First-principles data

At the vdW-DF-cx level, BaPdSb2 (Cmcm) (remark: doubtful: it includes the strain energy of another functional's geometry) shows a formation energy of -0.84 eV/atom.
According to GGA-PBEsol, ZnPb2MgSe4 (I-4, tetragonal) has a formation energy of -0.57 eV/atom.
According to MACE-MPA-0 (machine-learned potential), Ru2LiP (Cmcm, orthorhombic) (remark: doubtful: it relaxed to a cell whose proportions differ from the given one's by over 8%) has an average volume per atom of 12.9 Å^3/atom.
At the GGA-PBEsol level, NbPbCaNaO6 (F-43m, cubic) shows a calculated lowest direct band-gap energy E_dir of 1.948 eV.
Experiment gives InN (P63mc) a band gap of 0.7 eV (300 K, direct). According to TASK, wurtzite InN (P63mc) has a calculated lowest direct band-gap energy E_dir of 0.542 eV.
According to rev-vdW-DF2, ZrSeTe (P2_1/m, monoclinic) (at a pressure of 2 GPa) has a DOS within ~0.2 eV of EF of 0.253 states/eV per atom.
At the r²SCAN level, In8RhLa2 (P4/mmm, tetragonal) (applied [001]–[110] shear of +0.75%) shows a mean NN distance of 3.076 Å, a shortest Rh–neighbor distance in the first coordination shell of 2.774 Å and a longest Rh–neighbour distance in the first coordination sphere of 2.785 Å.
At the r²SCAN+D3(BJ) level, TiNb2Se6 (C2/m, monoclinic) shows a formation energy of -1.06 eV/atom.
At the r²SCAN level, Pb4SnS3Se2 (I4/mmm) (at 1 GPa) shows an average volume per atom of 27.0 Å^3/atom.
At the GGA-PBEsol level, Cd4HgZnTe6 (P3m1) shows an average volume per atom of 33.2 Å^3/atom.
At the r²SCAN level, Al2SbAs (R-3m, rhombohedral) shows an average volume per atom of 27.0 Å^3/atom.
At the HSE06 level, HfRuGe (P-6m2) (on the lattice of NbRuGe) shows a bulk modulus B of 265 GPa.
According to rev-vdW-DF2, ReMoS4 (P-6m2, hexagonal) has an average volume per atom of 17.7 Å^3/atom.
At the GGA-PBEsol level, SnSi3O8 (C2, monoclinic) (ε_biax = +4.5% in the (001) plane, all other strains zero) (remark: doubtful: the cells may differ in a second way, such as a distortion that only some of them made, so their differences needn't come from the stated change) shows a static k value of 4.5.
According to PET-OMat-S (machine-learned potential), CeRhNiSnSb (P4/nmm) has a C44 of 47.83 GPa, a polycrystalline Poisson's ratio ν (Hill average) of 0.338, a longitudinal wave speed cL in a polycrystal of 4.108 km s⁻¹, an isotropic aggregate VS of 2.031 km s⁻¹ and a Debye temperature ΘD from the average sound velocity of 248.5 K.
According to r²SCAN+rVV10, Nb2NiSe6 (C2/m, monoclinic) has an average volume per atom of 21.8 Å^3/atom.
At the HISS level, infinite-layer CuSrO2 (P4/mmm, tetragonal) (+0.75% axial strain in the [001] direction) shows an average volume per atom of 13.1 Å^3/atom.
At the GGA-PBEsol level, Ti5Ni3Pd3Al (Imm2) (at 9 GPa) shows an average volume per atom of 13.2 Å^3/atom.
According to SevenNet-0 (machine-learned potential), NbCs2O3F (I4mm, tetragonal) has a lowest optical-branch frequency at the BZ center (negative for an imaginary mode) of -174.8 cm-1.
At the PET-OMat-S (machine-learned potential) level, Al4Pt5PdCa2 (Cmmm, orthorhombic) shows a formation energy of -1.00 eV/atom.
According to r²SCAN+D3(BJ), Bi2S2Se (R3m, rhombohedral) has a formation energy of -0.47 eV/atom.
At the r²SCAN+rVV10 level, ZnNiZrSi2 (I-4m2, tetragonal) shows a DOS within ~0.2 eV of EF of 0.253 states/eV per atom.
At the r²SCAN level, NpN (Fm-3m, cubic) (remark: doubtful) shows an average volume per atom of 15.2 Å^3/atom.
According to rev-vdW-DF2, VWTa2Se8 (P3m1, trigonal) has an average volume per atom of 21.3 Å^3/atom.
According to SevenNet-l3i5 (machine-learned potential), Na6PNbS8 (P-4m2) has a GH of 2.41 GPa, a VRH Young's modulus of 6.48 GPa, a C11 of 10.33 GPa, a C12 of 8.58 GPa, a C13 of 1.89 GPa and a C33 of 17.40 GPa.
According to SevenNet-l3i5 (machine-learned potential), Np2KTe6 (Immm, orthorhombic) has a GH of 12.00 GPa, a VRH Young's modulus of 31.40 GPa, a polycrystalline Poisson's ratio ν (Hill average) of 0.308, a longitudinal wave speed cL in a polycrystal of 2.500 km s⁻¹, an isotropic aggregate VS of 1.317 km s⁻¹ and a Debye temperature ΘD from the average sound velocity of 135.2 K.
At the HSE06 level, Mg2ScPd3 (P4/mmm) shows a calculated Eg of 0.00 eV.
At the r²SCAN level, PbNiLuLi (F-43m, cubic) (biaxially strained by +1.5% in the (001) plane) shows an average volume per atom of 17.6 Å^3/atom.
At the r²SCAN-L level, SnPdTeSe3 (P2_1, monoclinic) (+2% axial strain in the [010] direction) (remark: doubtful: the gap is so narrow that the bands may be crossed or inverted) shows a calculated lowest direct band-gap energy E_dir of 0.512 eV.
According to HSE06+D3, MoW2Se6 (P-6m2, hexagonal) (ε_biax = +1.5% in the (0001) plane, all other strains zero) has a calculated Eg of 1.36 eV.
According to GGA-PBEsol, Mo2V4MnTi (Pmmn, orthorhombic) (biaxially strained by -1.6% in the (001) plane) has a DOS within ~0.4 eV of EF of 1.069 states/eV per atom, a ΔE vs. the undeformed cell of 5.859 meV atom⁻¹ and an average in-plane normal stress (+ tensile, − compressive) of -4.245 GPa.
According to MACE-MPA-0 (machine-learned potential), ZrBi12O20 sillenite has a bulk modulus B of 42 GPa.